DFT results

Within PBE, Sc2YAlN4 (space group #12) (fixed Sc2InAlN4 cell) is found to have a calculated smallest direct gap of 1.180 eV.
magnesium titanate (space group #140) was studied in PW91, where its calculated smallest direct gap equals 2.271 eV. As measured, MgTiO3 (geikielite, R-3) has a band gap of 3.7 eV.